First-principles data

ZrFe$_{6}$Ge$_{6}$ (P6/mmm), (10$\bar{1}$0) surface plane; DFT-r2SCAN; surface energy 1.49 J/m²
CuBeGaSe$_{3}$ (Cm); HSE06+D3; magnetic moment 0.00 μB per atom
NpTi$_{2}$O$_{6}$ (C2/m), neutral missing O atom (V$_{\mathrm{O}}$); DFT-r2SCAN; change of the net moment by a vacancy 1.97 μB
CdZn4Se5 (I-4m2); the study of doping limits (r2SCAN, against HSE06's band edges); n-type doping limit below the conduction-band bottom -0.22 eV; p-type doping limit above the valence-band top -0.37 eV; higher doping limit -0.22 eV